DFT results

1. Al(N(CH3)2)3 on the Al/Ru-terminated RuAl(110) surface: RPBE//rev-vdW-DF2 (remark: the same calculation in rev-vdW-DF2 missed its lab check) surface binding energy of the adsorbate, E_b (negative if bound) -0.65 eV, energy of formation from Al(s), CH4(g), NH3(g) and H2(g) 5.81 eV